First-principles data

- Ti2NiSi2 [C2/m]: r2SCAN meta-GGA reflectance at 450 nm 48 %, reflectance at 550 nm 49 %, reflectance at 633 nm 51 %, reflectance at 650 nm 52 %
- Zr2Pt3Si4 [Cmce]: r2SCAN meta-GGA reflectance at 450 nm 46 %, reflectance at 550 nm 49 %, reflectance at 633 nm 53 %, reflectance at 650 nm 53 %
- CaAgGe [Imm2]: r2SCAN meta-GGA reflectance at 450 nm 58 %, reflectance at 550 nm 53 %, reflectance at 633 nm 47 %, reflectance at 650 nm 46 %
- TiTa2Al2 [P4/mbm]: r2SCAN meta-GGA reflectance at 450 nm 47 %, reflectance at 550 nm 45 %, reflectance at 633 nm 45 %, reflectance at 650 nm 46 %
- NiPtCuZn [F-43m]: r2SCAN meta-GGA reflectance at 450 nm 56 %, reflectance at 550 nm 61 %, reflectance at 633 nm 60 %, reflectance at 650 nm 60 %
- hexagonal ErPdAl: r2SCAN meta-GGA reflectance at 450 nm 46 %, reflectance at 550 nm 48 %, reflectance at 633 nm 50 %, reflectance at 650 nm 49 %
- CuZnTe2 [I-42d]: r2SCAN+rVV10 reflectance at 450 nm 17 %, reflectance at 550 nm 8 %, reflectance at 633 nm 5 %, reflectance at 650 nm 10 %
- Ba2Pd2Zn [C2/c]: r2SCAN meta-GGA reflectance at 450 nm 43 %, reflectance at 550 nm 45 %, reflectance at 633 nm 52 %, reflectance at 650 nm 53 %
- CuSnTe2 [P2/m]: r2SCAN+rVV10 reflectance at 450 nm 46 %, reflectance at 550 nm 48 %, reflectance at 633 nm 44 %, reflectance at 650 nm 43 %
- Sr4MgRh3O12 [Im-3m]: r2SCAN meta-GGA reflectance at 450 nm 23 %, reflectance at 550 nm 33 %, reflectance at 633 nm 31 %, reflectance at 650 nm 33 %
- La2Sn [Pnma]: r2SCAN meta-GGA reflectance at 450 nm 49 %, reflectance at 550 nm 52 %, reflectance at 633 nm 55 %, reflectance at 650 nm 55 %
- WAl5 [R-3c]: r2SCAN meta-GGA reflectance at 450 nm 53 %, reflectance at 550 nm 52 %, reflectance at 633 nm 57 %, reflectance at 650 nm 57 %
- EuAs2O6 [P-31m]: r2SCAN meta-GGA reflectance at 450 nm 10 %, reflectance at 550 nm 8 %, reflectance at 633 nm 6 %, reflectance at 650 nm 6 %
- La8Au2Ga [C2/m]: r2SCAN meta-GGA reflectance at 450 nm 64 %, reflectance at 550 nm 67 %, reflectance at 633 nm 66 %, reflectance at 650 nm 66 %
- Ti7TaN8 [Fm-3m]: r2SCAN meta-GGA reflectance at 450 nm 41 %, reflectance at 550 nm 80 %, reflectance at 633 nm 90 %, reflectance at 650 nm 91 %
- Ba2Sr5Bi3P2 [I4/mmm]: r2SCAN+rVV10 reflectance at 450 nm 37 %, reflectance at 550 nm 35 %, reflectance at 633 nm 30 %, reflectance at 650 nm 29 %
- SrScPt2Zn [I-4m2]: r2SCAN meta-GGA reflectance at 450 nm 42 %, reflectance at 550 nm 40 %, reflectance at 633 nm 46 %, reflectance at 650 nm 48 %
- Y4InAl3 [P4/mmm]: r2SCAN meta-GGA reflectance at 450 nm 60 %, reflectance at 550 nm 62 %, reflectance at 633 nm 61 %, reflectance at 650 nm 61 %
- Ca2Ge2Si [C2/m]: r2SCAN meta-GGA reflectance at 450 nm 42 %, reflectance at 550 nm 40 %, reflectance at 633 nm 41 %, reflectance at 650 nm 40 %
- BiGaSbO6 [P-31c]: r2SCAN meta-GGA reflectance at 450 nm 17 %, reflectance at 550 nm 19 %, reflectance at 633 nm 16 %, reflectance at 650 nm 16 %
- La3Ag2Ga [P4/mmm]: r2SCAN meta-GGA reflectance at 450 nm 51 %, reflectance at 550 nm 55 %, reflectance at 633 nm 58 %, reflectance at 650 nm 59 %
- Cu6TiNbTe8 [P-4m2]: r2SCAN+rVV10 reflectance at 450 nm 34 %, reflectance at 550 nm 44 %, reflectance at 633 nm 40 %, reflectance at 650 nm 39 %
- Hf3Ru4P4 [Immm]: r2SCAN meta-GGA reflectance at 450 nm 46 %, reflectance at 550 nm 48 %, reflectance at 633 nm 50 %, reflectance at 650 nm 50 %
- SrYRh4 [F-43m]: r2SCAN meta-GGA reflectance at 450 nm 52 %, reflectance at 550 nm 63 %, reflectance at 633 nm 73 %, reflectance at 650 nm 74 %